Computed values

We ran HSE06 on r²SCAN geometries on an In atom (with a share of the trapped electrons; neighbours O at 2.01, 2.17 and 2.22 Å; nearest metal In at 2.81 Å; 2.04 Å from the defect) at an O vacancy (charge 0; the missing O was bonded to 3 In and 1 Zn; nearest metals In at 1.5 Å, In at 2.0 Å, In at 2.4 Å, Zn at 2.5 Å and Zn at 3.1 Å) in InGaZnO4 with an amorphous structure (remark: such values missed their lab check, which had only other elements; a learned potential made the glass) and found that its ¹¹⁵In C_Q is -412 MHz and its quadrupolar asymmetry parameter η_Q is 0.28.
When one HF molecule in amorphous-phase SiO2 (at one cell's bottleneck, in a ring of 8 Si and 8 O atoms, centred 2.17 Å from the nearest atom of the undisturbed glass, closest contact H to O 1.58 Å, at the transition state) is calculated with r²SCAN+rVV10 (remark: a learned potential made the glass), the net charge of the molecule from Bader analysis is -0.05 e, the bond distance within the molecule is 0.948 angstrom, the Δr_max of the host atoms is 0.37 angstrom and the E_strain (glass) is 0.22 eV.